- HfO₈SnTi₂ [#44]: MACE-MPA-0+D3(BJ) (machine-learned potential) polycrystalline shear wave velocity 3.860 km/s, Debye temperature (elastic) 569.1 K